| formula | case | method | remark | density of states at the Fermi level in cation plane 13 [per eV per cation] | density of states at the Fermi level in cation plane 14 [per eV per cation] | density of states at the Fermi level in cation plane 15 [per eV per cation] | density of states at the Fermi level in cation plane 16 [per eV per cation] | density of states at the Fermi level in cation plane 17 [per eV per cation] |
|---|---|---|---|---|---|---|---|---|
| a shorted capacitor of tetragonal (P4mm) PbZr0.5Ti0.5O3 (001) between Pd(001) electrodes | 17 cation planes thick, ending in (Zr,Ti)O2, ordered alloy, fcc Pd strained to fit the film, abrupt single-domain model, planes counted from the interface that the polarization points away from | r²SCAN+rVV10 | not checked against measurements | 0.00025 | 0.00082 | 0.010 | 0.022 | 0.11 |
| tetragonal P4mm BaTiO<sub>3</sub>(001) ferroelectric capacitor with Cr(001) electrodes under short-circuit boundary conditions | 17 cation planes thick, ending in BaO, bcc Cr strained to fit the film, started as one domain, polarity named as it started, planes counted from the interface that the polarization points away from | r²SCAN+rVV10 | not checked against measurements; the film split into two opposed domains, so its polarization and field are only means | 0.012 | 0.80 | 0.0075 | 0.41 | 0.050 |
| a shorted capacitor of tetragonal (P4mm) PbZr0.5Ti0.5O3 (001) between Cr(001) electrodes | 17 cation planes thick, ending in (Zr,Ti)O2, ordered alloy, bcc Cr strained to fit the film, abrupt single-domain model, planes counted from the interface that the polarization points away from | r²SCAN+rVV10 | not checked against measurements | 0.0042 | 0.0049 | 0.062 | 0.086 | 0.33 |